Q: What does a dielectric-dependent hybrid with spin–orbit coupling give for the junction between SrSnO3 and PbHfO3 grown on PbHfO3(001)?
A: The valence band offset ΔE_v (positive if lower in PbHfO3) is -1.34 eV, the theoretical bandgap of SrSnO3 is 4.01 eV and the theoretical bandgap of PbHfO3 is 3.48 eV.

Q: What does HSE06 with spin–orbit coupling give for the junction between AlxGa1−xN (x = 0.1875) and AlxGa1−xN (x = 0.6875) grown on Al0.1875Ga0.8125N(0001) (remark: this method failed a lab check: barrier for holes)?
A: The valence band offset ΔE_v (positive if lower in Al0.6875Ga0.3125N) is 0.321 eV.